Computed values

## NaBa4U3O12 in Im-3m
DFT-HSE06 results
sizes of the largest moments within atomic spheres (U): 0.82 μB

## CoV3Sb2(PO4)6 in P1
DFT-HSE06 results
sizes of the largest moments within atomic spheres (Co): 2.57 μB
sizes of the largest moments within atomic spheres (V): 1.54 μB